Tl6SCl4 in #128, (100) face, outermost layer Tl (out of TlCl2), subsurface 2 Cl (out of TlCl2) and Tl, from the bulk band edges
functional: r2SCAN+rVV10
ionization potential: 4.70 eV

HgCdS2 in #160, (10-14) face, outermost layer half a layer of HgCd, subsurface 2 S, from the bulk band edges
functional: hybrid DFT (HSE06)
ionization potential: 5.99 eV

Pb2(SO4)F2 in #15, (20-1) face, outermost layer O2F, subsurface Pb, from the bulk band edges
functional: hybrid DFT (HSE06)
ionization potential: 7.11 eV

Ba3SiI2 in Fddd, (010) surface, ending in Ba over BaSiI2, from the bulk band edges
functional: r2SCAN+rVV10
ionization potential: 2.56 eV

Cu3Cr4(PO4)6 in P-1, (001) surface, ending in half a plane of O over Cr, from the bulk band edges
functional: r2SCAN+U
ionization potential: 6.50 eV

Ba3In2O5F2 in #139, (001) face, outermost layer F, subsurface Ba, from the bulk band edges
functional: DFT (r2SCAN)
ionization potential: 3.40 eV

Ti2Ni2GaSb in I-42d, (101) surface, ending in Ni over TiSb, Ni and TiGa, from the bulk band edges
functional: hybrid DFT (HSE06)
ionization potential: 4.49 eV

Mg3ZnSe4 in #215, (211) face, outermost layer half a layer of Mg2Se2, subsurface MgZnSe2, from the bulk band edges
functional: r2SCAN+rVV10
ionization potential: 6.95 eV

RuSbTe in #4, (010) face, outermost layer Te, subsurface Ru, from the bulk band edges
functional: hybrid DFT (HSE06)
ionization potential: 5.21 eV

UTe4Br5 in #2, (010) face, outermost layer Br, subsurface Br, Br and Br, from the bulk band edges
functional: r2SCAN+rVV10
ionization potential: 5.99 eV

Cs2GeSe4 in #12, (001) face, outermost layer Se, subsurface Cs, from the bulk band edges
functional: r2SCAN+rVV10
ionization potential: 4.67 eV

Ca2FeO3Cl in #129, (102) face, outermost layer O, subsurface Fe, Ca, O and O, from the bulk band edges
functional: hybrid DFT (HSE06)
ionization potential: 5.41 eV

YCuS2 in #62, (101) face, outermost layer S, subsurface Cu, from the bulk band edges
functional: hybrid DFT (HSE06)
ionization potential: 6.14 eV

BaSr2AlO4F in #140, (101) face, outermost layer half a layer of O2F, subsurface Sr, O, BaAl, O, Sr, O2F and Sr, from the bulk band edges
functional: DFT (r2SCAN)
ionization potential: 5.24 eV

LaSb5O12 in #166, (0001) face, outermost layer half a layer of La, subsurface Sb, from the bulk band edges
functional: DFT (r2SCAN)
ionization potential: 6.21 eV

CaGaO(BO3) in Ccc2, (010) surface, ending in O over Ca, from the bulk band edges
functional: hybrid DFT (HSE06)
ionization potential: 7.30 eV

CuAu-ordered Ga2AsP, (100) face, outermost layer GaP, subsurface GaAs, from the bulk band edges
functional: DFT (r2SCAN)
ionization potential: 5.28 eV

LaI3 in #63, (001) face, outermost layer I, subsurface LaI, from the bulk band edges
functional: hybrid DFT (HSE06)
ionization potential: 6.73 eV

Ba3P3N7 in #13, (100) face, outermost layer half a layer of Ba, subsurface N, from the bulk band edges
functional: hybrid DFT (HSE06)
ionization potential: 3.16 eV

MgNbF6 in #12, (021) face, outermost layer half a layer of F, subsurface half a layer of Mg, F, half a layer of F and Nb, from the bulk band edges
functional: hybrid DFT (HSE06)
ionization potential: 6.63 eV

C2H3CuN4S in P21/c, (001) surface, ending in half a plane of N over H, from the bulk band edges
functional: r2SCAN+rVV10
ionization potential: 5.68 eV

Mg2SiSe4 in Pnma, (100) surface, ending in Mg over 2 Se, from the bulk band edges
functional: DFT (r2SCAN)
ionization potential: 6.69 eV

hexagonal Li2O2 in #194, (10-11) face, outermost layer half a layer of Li, subsurface Li and O, from the bulk band edges
functional: DFT (r2SCAN)
ionization potential: 3.59 eV

Al4Sb3As in P-43m, (210) surface, ending in half a plane of SbAs over Al, from the bulk band edges
functional: hybrid DFT (HSE06)
ionization potential: 5.49 eV